compound, system, method, remark, defect charge state in electronic equilibrium with the electrode [e], number of electrons transferred from the defect to the electrode (Bader), "q_B(H), the net Bader charge [e]", "shortest bond length of the H atom, to O [Å]"
interstitial H in a TiN(001)/a-HfO₂/TiN(001) stack with an excess of 5.2 O per nm², "6.1 Å off the electrode's outermost plane at interface 1, located in a-HfO₂, 8.6×10¹³ per cm²", r²SCAN, one site in one model, 1, 0.46, 0.63, 0.980